First-principles data

At the MVS level, Zn2Au3 (space group #71) (in the Au3Cu2 lattice) shows a N(E) within ~0.2 eV of E_F of 0.232 states/eV per atom. At the DFT-PBEsol level, Zr2WS3Se3 (space group #156) shows a N(E) within ~0.2 eV of E_F of 0.241 states/eV per atom. At the DFT-r2SCAN level, Ga2Cu2CaSr (space group #164) shows a N(E) within ~0.2 eV of E_F of 0.639 states/eV per atom, a direction-averaged ω_p of 5.466 eV, an unscreened plasma energy in the basal plane of 6.140 eV, an unscreened plasma frequency along c of 3.774 eV, a direction-averaged ρλ of 11.39 10⁻¹⁶ Ω m² and an in-plane ρλ product of 9.160 10⁻¹⁶ Ω m². According to DFT-PBEsol, NiLiTe2 (space group #166) has a N(E) within ~0.2 eV of E_F of 0.698 states/eV per atom, an average Fermi velocity of 4.596 10⁵ m/s, a Hill shear modulus of 18.23 GPa, a Hill-averaged Young's modulus of 48.06 GPa, a single-crystal elastic constant C11 of 76.12 GPa and a single-crystal elastic constant C12 of 26.84 GPa. According to DFT-HSE06, MgNi2Nb (space group #123) has a N(E) within ~0.2 eV of E_F of 0.322 states/eV per atom and an average Fermi velocity of 5.984 10⁵ m/s. At the DFT-r2SCAN level, TiNbCN (space group #10) (in the VTiCN lattice) shows a N(E) within ~0.2 eV of E_F of 0.285 states/eV per atom. At the vdW-DF3-opt2 level, BiSr3O (space group #221) shows a N(E) within ~0.2 eV of E_F of 0.565 states/eV per atom. At the rVV10 level, Nb3Se2Te4 (space group #156) shows a N(E) within ~0.2 eV of E_F of 1.093 states/eV per atom. According to DFT (LDA), Zr4Hf (space group #71) (remark: doubtful: the cells may differ in a second way, such as a distortion that only some of them made, so their differences needn't come from the stated change) has a N(E) within ~0.2 eV of E_F of 0.936 states/eV per atom. According to optB86b-vdW, Pd2HfSr (space group #123) has a N(E) within ~0.2 eV of E_F of 0.600 states/eV per atom and an average Fermi velocity of 4.425 10⁵ m/s. According to DFT-r2SCAN, MnP-type WP ((001) biaxial strain, ε = +1.5%) has a N(E) within ~0.2 eV of E_F of 0.387 states/eV per atom, an energy relative to the unstrained structure of 6.276 meV/atom and a direction-averaged in-plane stress σ_ip (positive for tension) of 4.542 GPa. According to revTPSS, CuNiSrSi (space group #186) has a N(E) within ~0.2 eV of E_F of 0.463 states/eV per atom.